{"formula": "Sn6Ru17FeSc12", "sg": "P-31m", "xc": "HISS", "density of states within about 0.4 eV of the Fermi level [states/eV per atom]": 0.370, "spin polarisation near the Fermi level [%]": -2.39, "largest spin moment on one atom [μB]": 3.234}
{"formula": "BiAg3Se4", "sg": "C2/m", "xc": "PBEsol", "density of states within about 0.4 eV of the Fermi level [states/eV per atom]": 0.397}